Simulation summary

* a-InGaZnO (In:Ga:Zn = 1:1:2), O atom (bonded to 1 In, 1 Ga and 1 Zn at 1.85 to 2.13 Å), melt-quench model no. 3, without defects: r²SCAN (remark: such values missed their lab check; a learned potential made the glass) quadrupole coupling C_Q of ¹⁷O 4.40 MHz, field-gradient asymmetry η 0.69
* hydroxylated α-Al2O3(0001) slab carrying 15.3 bridging OH groups per square nanometer of surface, C atom (bonded to 2 H, O and C; one of 4 alike) of intact adsorbed Hf(OEt)4, areal coverage of 0.73 per square nanometer: r2SCAN on r2SCAN+rVV10 geometries Bader charge of C (ground state) 0.54 e, Bader charge of C (with the core hole, counting its charge) -0.53 e, adsorbate's gain of Bader electrons with the core hole (which overstates the charge transfer) 0.08, range of the initial-state C 1s shifts over the like atoms (highest less lowest) 0.25 eV